First-principles data

1. the reaction Pt(CH3)3(Cp)* → Pt(CH3)2(Cp)* + CH3* on Si-terminated PtSi(011) (axes b < a < c) precovered with 2.5 H per nm², 1.58 nm² cell: RPBE//rev-vdW-DF2 (remark: only an estimate, as no saddle converged; it binds differently on the clean surface) transition-state energy relative to that on the clean surface, both referenced to the gas phase 0.18 eV
2. cleavage of Si2Cl6* to 2 SiCl3* on Si-terminated tetragonal MoSi2(112) at 12.1 nm⁻² F precoverage, 1.24 nm² cell: optB88-vdW//rev-vdW-DF2 (remark: the same calculation in rev-vdW-DF2 missed its lab check on clean surfaces' barriers; the surface itself rearranges; may include a further rebuilding of the surface; the clean surface's value is doubtful; only an estimate, as no saddle converged; it binds differently on the clean surface) transition-state energy relative to that on the clean surface, both referenced to the gas phase 2.29 eV
3. Rh(acac)(CO)2* → Rh(CH3C(O)CHC(CH2)O)(CO)2* + H* on Rh(111) with an Al precoverage of 11.4 per nm², 1.57 nm² cell, acac: acetylacetonate: r2SCAN+rVV10//rev-vdW-DF2 (remark: the same calculation in rev-vdW-DF2 missed its lab check on clean surfaces' barriers; the layer has a lower arrangement that the search missed; the surface itself rearranges; the search may have missed a lower arrangement of the layer; the slab's lower magnetic state isn't used; it binds differently on the clean surface; further bonds break past the saddle) transition-state energy relative to that on the clean surface, both referenced to the gas phase 0.32 eV
4. Si3H8(a) → SiH3SiHSiH3(a) + H(a) on Si-terminated NiSi2(111) predosed to a coverage of 15.6 Ni atoms/nm², 1.15 nm² cell: r2SCAN+rVV10//rev-vdW-DF2 (remark: the same calculation in rev-vdW-DF2 missed its lab check on clean surfaces' barriers; the barrier may be far too high, as the path may not begin at the reactant's lowest pose; it binds differently on the clean surface) transition-state energy relative to that on the clean surface, both referenced to the gas phase -3.33 eV
5. the reaction SiH2Cl2* → SiHCl2* + H* on Si-terminated CoSi2(111) precovered with 3.6 CO per nm², 1.12 nm² cell: r2SCAN+rVV10//rev-vdW-DF2 (remark: the same calculation in rev-vdW-DF2 missed its lab check on clean surfaces' barriers; the clean surface's value is doubtful; it binds differently on the clean surface) transition-state energy relative to that on the clean surface, both referenced to the gas phase 0.38 eV
6. reaction Cu(P(CH3)3)(Cp)* + H* → Cu(P(CH3)3)* + CpH* on Al-terminated θ-CuAl2(001) precovered with 16.4 H per nm², 1.83 nm² cell: r2SCAN+rVV10//rev-vdW-DF2 (remark: the same calculation in rev-vdW-DF2 missed its lab check on clean surfaces' barriers; the barrier may be too high, as the path starts above the reactants' lowest state; the surface itself rearranges; the layer rearranges into a higher form than its reference, and a lower one may exist; may include a further rebuilding of the surface; DFT didn't follow the whole path; the clean surface's cell may differ in width; the clean surface's value is doubtful; it binds differently on the clean surface) transition-state energy relative to that on the clean surface, both referenced to the gas phase 1.37 eV
7. HCHO* dissociation into CH2* + O* on the Mo(110) surface at an acac coverage of 2.3 nm⁻², 1.75 nm² cell, acac: acetylacetonate: RPBE//rev-vdW-DF2 (remark: the layer has a lower arrangement that the search missed; the clean surface's cell may differ in width) transition-state energy relative to that on the clean surface, both referenced to the gas phase 0.93 eV
8. SiH2Cl2* → SiHCl2* + H* step on Ni/Si-terminated NiSi(111) carrying 1.9 preadsorbed N,N'-dimethylacetamidinate (Me-amd) ligands per nm², 1.54 nm² cell, Me-amd: N,N'-dimethylacetamidinate: RPBE//rev-vdW-DF2 (remark: the barrier may be too high, as the path starts above the reactants' lowest state; the layer rearranges into a higher form than its reference, and a lower one may exist; the search may have missed a lower arrangement of the layer; the saddle is mainly another motion than the bond's breaking; the clean surface's cell may differ in width) transition-state energy relative to that on the clean surface, both referenced to the gas phase -0.28 eV
9. hydrogen transfer to the surface (SiH3N(CH3)2* → SiH2N(CH3)2* + H*) on Si-terminated C54-TiSi2(111) with an initial F adatom density of 13.2 nm⁻², 1.36 nm² cell: RPBE//rev-vdW-DF2 (remark: the layer has a lower arrangement that the search missed; the barrier may be too high, as the path starts above the reactants' lowest state; the surface itself rearranges; counts from the reactant's rearranged layer; the top may be too high, as its layer is in a higher form than the reactant's; the search may have missed a lower arrangement of the layer; may include a further rebuilding of the surface; the layer is metastable; the clean surface's value is doubtful) transition-state energy relative to that on the clean surface, both referenced to the gas phase 0.78 eV
10. reaction Ru(cymene)(tmm)* → Ru(cyclo[C(CH(CH3)2)CHCHC(CH2)CHCH])(tmm)* + H* on Ru(0001) precovered with 7.5 NH per nm², 1.59 nm² cell, cymene: p-cymene, tmm: trimethylenemethane: rev-vdW-DF2 (remark: this method missed its lab check on clean surfaces' barriers; the layer has a lower arrangement that the search missed; it binds differently on the clean surface) transition-state energy relative to that on the clean surface, both referenced to the gas phase 1.24 eV
11. elementary step SiH2Cl2* → SiH2Cl* + Cl* on the Si termination of tetragonal WSi2(112) at 12.9 nm⁻² O precoverage, 1.24 nm² cell: r2SCAN+rVV10//rev-vdW-DF2 (remark: the same calculation in rev-vdW-DF2 missed its lab check on clean surfaces' barriers; the barrier may be too high, as the path starts above the reactants' lowest state; the surface itself rearranges; the layer rearranges into a higher form than its reference, and a lower one may exist; may include a further rebuilding of the surface; it binds differently on the clean surface) transition-state energy relative to that on the clean surface, both referenced to the gas phase 1.68 eV
12. dissociation of adsorbed Al(CH3)3 into adsorbed Al(CH3)2 and CH3 on the Al/Co-terminated CoAl(110) surface bearing 3.3 CH2CHCH2 per nm², 0.91 nm² cell: r2SCAN+rVV10//rev-vdW-DF2 (remark: the same calculation in rev-vdW-DF2 missed its lab check on clean surfaces' barriers; only an estimate, as no saddle converged; the slab's lower magnetic state isn't used; DFT didn't follow the whole path; the clean surface's value is doubtful) transition-state energy relative to that on the clean surface, both referenced to the gas phase 0.90 eV
13. elementary step AlH(CH3)2* → Al(CH3)2* + H* on IrAl(110) (Al/Ir termination, CH2CHCH2 precoverage 2.9 nm⁻²), 1.02 nm² cell: r2SCAN+rVV10//rev-vdW-DF2 (remark: the same calculation in rev-vdW-DF2 missed its lab check on clean surfaces' barriers; an earlier saddle may be higher; the clean surface's value is doubtful) transition-state energy relative to that on the clean surface, both referenced to the gas phase 0.86 eV
14. Si3H8(ads) → SiH3SiHSiH3(ads) + H(ads) on iPr-amd-precovered (1.3 nm⁻²) Co/Si-terminated CoSi(100), 1.56 nm² cell, iPr-amd: N,N'-diisopropylacetamidinate: r2SCAN+rVV10//rev-vdW-DF2 (remark: the same calculation in rev-vdW-DF2 missed its lab check on clean surfaces' barriers; the slab's lower magnetic state isn't used; the clean surface's cell may differ in width; the clean surface's value is doubtful) transition-state energy relative to that on the clean surface, both referenced to the gas phase 0.22 eV
15. loss of CH3 from adsorbed AlH(CH3)2, giving AlH(CH3)* and CH3*, on Al-terminated RuAl(100) already carrying 11.2 CO per nm², 1.07 nm² cell: RPBE//rev-vdW-DF2 (remark: the layer rearranges into a higher form than its reference, and a lower one may exist; the barrier may be too low, as DFT didn't follow the whole path; it binds differently on the clean surface) transition-state energy relative to that on the clean surface, both referenced to the gas phase 3.96 eV
16. dissociative step Si2H6* → 2 SiH3* on the Si-terminated Mo3Si(110) slab precovered to 8.9 Si nm⁻², 1.35 nm² cell: optB88-vdW//rev-vdW-DF2 (remark: the same calculation in rev-vdW-DF2 missed its lab check on clean surfaces' barriers; it binds differently on the clean surface; the clean surface's value is doubtful) transition-state energy relative to that on the clean surface, both referenced to the gas phase 1.77 eV
17. CH3OH* dissociation into CH2OH* + H* on the Ir(211) surface at an acac coverage of 1.6 nm⁻², 1.82 nm² cell, acac: acetylacetonate: optB88-vdW//rev-vdW-DF2 (remark: the same calculation in rev-vdW-DF2 missed its lab check on clean surfaces' barriers; the layer has a lower arrangement that the search missed; the layer rearranges into a higher form than its reference, and a lower one may exist; the search may have missed a lower arrangement of the layer; the clean surface's cell may differ in width) transition-state energy relative to that on the clean surface, both referenced to the gas phase -0.03 eV
18. reaction AlH3(N(CH3)3)* → AlH2(N(CH3)3)* + H* on Al-terminated Al3Ti(110) precovered with 6.4 I per nm², 1.4 nm² cell: optB88-vdW//rev-vdW-DF2 (remark: the same calculation in rev-vdW-DF2 missed its lab check on clean surfaces' barriers; the layer has a lower arrangement that the search missed; it binds differently on the clean surface) transition-state energy relative to that on the clean surface, both referenced to the gas phase 0.22 eV
19. the reaction Ni(CH2CHCH2)(Cp)* → Ni(CH2CHCH)(Cp)* + H* on Ni-terminated δ-Ni2Si(100) (axes b < a < c) precovered with 7.6 H per nm², 1.05 nm² cell: r2SCAN+rVV10//rev-vdW-DF2 (remark: the same calculation in rev-vdW-DF2 missed its lab check on clean surfaces' barriers; the barrier may be too high, as the path starts above the reactants' lowest state; the layer rearranges into a higher form than its reference, and a lower one may exist; it binds differently on the clean surface) transition-state energy relative to that on the clean surface, both referenced to the gas phase 1.87 eV
20. decomposition of AlH(CH3)2* to AlH(CH3)* + CH3* on acac-covered Al/Ni-terminated NiAl(110) at 2.4 acac/nm², 1.64 nm² cell, acac: acetylacetonate: rev-vdW-DF2 (remark: this method missed its lab check on clean surfaces' barriers; the clean surface's cell may differ in width) transition-state energy relative to that on the clean surface, both referenced to the gas phase 0.18 eV
21. the reaction Si2H6* → 2 SiH3* on Si-terminated NbSi2(10-12) precovered with 9.1 Cl per nm², 1.53 nm² cell: rev-vdW-DF2 (remark: this method missed its lab check on clean surfaces' barriers; the layer has a lower arrangement that the search missed; the surface itself rearranges; counts from the reactant's rearranged layer; the top may be too high, as its layer is in a higher form than the reactant's; the search may have missed a lower arrangement of the layer; may include a further rebuilding of the surface; getting through the layer probably has a higher barrier; only an estimate, as no saddle converged; it binds differently on the clean surface; the clean surface's value is doubtful) transition-state energy relative to that on the clean surface, both referenced to the gas phase 1.82 eV
22. reaction Ta(Cp)* → Ta* + (Cp)* on Si-terminated TaSi2(10-12) precovered with 15.7 Si per nm², 1.53 nm² cell: rev-vdW-DF2 (remark: this method missed its lab check on clean surfaces' barriers; the layer has a lower arrangement that the search missed; the layer is metastable; DFT didn't follow the whole path; the clean surface's value is doubtful) transition-state energy relative to that on the clean surface, both referenced to the gas phase 1.00 eV
23. reaction TaI* → Ta* + I* on Al-terminated Al3Ta(110) precovered with 9.3 C per nm², 1.4 nm² cell: optB88-vdW//rev-vdW-DF2 (remark: the same calculation in rev-vdW-DF2 missed its lab check on clean surfaces' barriers; the layer has a lower arrangement that the search missed; the surface itself rearranges; counts from the reactant's rearranged layer; the search may have missed a lower arrangement of the layer; may include a further rebuilding of the surface) transition-state energy relative to that on the clean surface, both referenced to the gas phase -2.25 eV